Computed values

MnRu3Ga2 (Cmmm) was studied in r2SCAN meta-GGA, where its local magnetic moment on Mn equals 3.31 μB.